Calculated properties

- trigonal Zr$_{12}$Au$_{4}$C$_{9}$Bi$_{6}$ (space group P$\bar{3}$1m), (0001) surface: the study of adsorption in BEEF-vdW (on RPBE's structures) spread of the adsorption energy of F over BEEF-vdW's ensemble 0.36 eV